DFT results

| Compound | Symmetry | Case | Method | Result |
|---|---|---|---|---|
| tetragonal La2ScAlO6 | I4/m, no. 87 | - | HSE06 hybrid DFT | formation energy -3.59 eV per atom |
| trigonal Ni5Cu3In4 | P3m1, no. 156 | external pressure of 8 GPa | r2SCAN meta-GGA | change in volume -4.799 % |